half-Heusler TaCoSn in F4̄3m, No. 216, Al replacing Sn, substituted fraction x = 1/8; optPBE-vdW; substitution energy 0.28 eV
Zn2Ga2Al3 in C2/m, (100) surface, 22.8 Å film; LDA; E_vac − E_F 4.38 eV